Simulation summary

Formula  Case  Theory  Remark  Thermochemical threshold Eth(0 K) [eV]
gas-phase dissociative electron attachment e⁻ + Nb(NtBu)F3 → Nb(NtBu)F2 + F⁻  -  B2GP-PLYP-D3(BJ)//ωB97X-D3(BJ)  not checked against measurements  2.86
ionizing electron collision that splits a free OsBr molecule to give Br + Os⁺ + 2e  -  r²SCAN-D4//ωB97X-D3(BJ)  not checked against measurements; includes a large, rough spin-orbit shift  11.64
gas-phase ion-pair formation e⁻ + HMe-amd → CH3NCCH3⁺ + NHMe⁻ + e⁻  parent molecule: N,N'-dimethylacetamidine  ωB97M-V//ωB97X-D3(BJ)  not checked against measurements  9.06
gas-phase DEA pathway of Si(CF3)Cl with SiCl⁻ as the ionic fragment and CF3 as the neutral fragment  -  PBE0-D3(BJ)//ωB97X-D3(BJ)  not checked against measurements  1.44
gas-phase electron-impact dissociative ionization e + SiCl3Br → SiCl2Br⁺ + Cl + 2e  -  ωB97M-V//ωB97X-D3(BJ)  not checked against measurements  12.35
gas-phase dissociative ionization e⁻ + NEt2 → NEt⁺ (rearranged) + C2H5 + 2 e⁻  parent molecule: diethylaminyl radical  PBE0-D3(BJ)//ωB97X-D3(BJ)  not checked against measurements  9.97
ion-pair production in the gas phase (e + CrO2Cl(NH2) → CrOCl(NH2)⁺ + O⁻ + e)  -  r²SCAN-D4//ωB97X-D3(BJ)  not checked against measurements; the double hybrid and the other functionals disagree  12.45
neutral loss of SiH3O on electron ionization of gaseous ZnCl(OSiH3) (products: ZnCl⁺ + SiH3O + 2 e⁻)  -  r²SCAN-D4//ωB97X-D3(BJ)  not checked against measurements  13.31
the gas-phase ion-pair formation e⁻ + As(NH2)2 → As(NH2)⁺ + NH2⁻ + e⁻  -  PBE0-D3(BJ)//ωB97X-D3(BJ)  not checked against measurements  9.81
gas-phase electron-impact dissociative ionization MoO2F2 + e⁻ → F⁺ + MoO2F + 2e⁻  -  B2GP-PLYP-D3(BJ)//ωB97X-D3(BJ)  not checked against measurements  23.06
gas-phase dissociative electron attachment e⁻ + Pt(PMe3) → Pt⁻ + PMe3  -  B2GP-PLYP-D3(BJ)//ωB97X-D3(BJ)  not checked against measurements; includes a large, rough spin-orbit shift  1.51
gas-phase dissociative electron attachment e⁻ + SnMe(OH) → SnMe⁻ + OH  -  B2GP-PLYP-D3(BJ)//ωB97X-D3(BJ)  not checked against measurements  3.10
the gas-phase ion-pair formation e⁻ + NHEt → CH2=NH⁺ + CH3⁻ + e⁻  parent molecule: ethylaminyl radical  B2GP-PLYP-D3(BJ)//ωB97X-D3(BJ)  not checked against measurements  10.71
the gas-phase dissociative ionization e⁻ + Cu(acac)(PF3) → Cu(acac)⁺ + PF3 + 2 e⁻  acac: acetylacetonato  PBE0-D3(BJ)//ωB97X-D3(BJ)  not checked against measurements; the double hybrid and the other functionals disagree  8.96
gas-phase dissociative electron attachment e⁻ + InMeBr → InMe⁻ + Br  -  PBE0-D3(BJ)//ωB97X-D3(BJ)  not checked against measurements  2.14
the gas-phase dissociative ionization e⁻ + HfI(NMe2)3 → HfI(NMe2)2⁺ + NMe2 + 2 e⁻  -  r²SCAN-D4//ωB97X-D3(BJ)  not checked against measurements  9.97